Computed values

Ba-In-Al compound Ba2In7Al (space group P-4m2, #115), neutral Ba vacancy, 30-atom supercell; GGA-PBEsol; average DOS within approximately ±0.4 eV of the Fermi level 0.326 states/eV per atom
pyrochlore-type indium disilicate, Ge replacing O (4-fold site), 1 out of 28; HSE; lattice parameter a 9.561 Å; mean distance between the dopant and its 4 nearest neighbours 2.103 Å; ΔV_atom/V_atom 4.790 %
Mg6RhIn2 (space group P31m), neutral In vacancy, 54-atom cell, from the pure elements; vdW-DF2 (remark: doubtful: it includes the strain energy of another functional's geometry); E_form 0.44 eV
Hf-Pd compound Hf3Pd5 (space group P4/mmm, #123); r²SCAN; lattice parameter a 3.424 Å; unit-cell parameter c 11.71 Å; theoretical density 12.91 g cm⁻³; mean distance to the closest neighbouring atom 2.778 Å; minimum distance between any two atoms 2.731 Å
scandium carbide Sc3C (space group R-3m, #166), (11-20) surface, 4.9 Å thick film; HISS; computed electronic band gap 0.00 eV
RaAg2SnSe4 (space group I222), (001) surface, 8.5 Å film; HSE; mean distance to the closest neighbouring atom 2.650 Å; film thickness measured between the outermost atomic centers 7.355 Å; minimum distance between any two atoms 2.501 Å
orthorhombic AgCNS, vanadium replacing Ag, 1 out of 8; GGA-PBEsol; lattice parameter a 6.736 Å; lattice constant b 11.04 Å; unit-cell parameter c 4.021 Å; mean separation between the doped site and its nearest neighbour (NN) 1.943 Å; ΔV_atom/V_atom -5.499 %
GaBN2 (space group Amm2); HSE; m_e* 0.54 m_0